4H-SiC in P63mc, #186, Si-site vanadium complexed with C-site F, 4H polytype, charge -1, spin 3/2, on the hexagonal site of Si and the quasi-cubic site of C, about Cs symmetry, nucleus: C with 4 Si at 1.88 to 1.93 Å, 3.45 Å from the atom with the most spin, mean of 2 alike by HSE06 -> isotropic ¹³C hyperfine coupling constant 12.0 MHz, dipolar ¹³C hyperfine coupling constant T (A∥ = a_iso + 2T) 1.48 MHz, integrated spin magnetization in the atom's Voronoi volume 0.046 electrons, l = 0 projected spin population in the atom's PAW sphere 0.005 electrons, p-orbital spin population in the atom's PAW sphere 0.018 electrons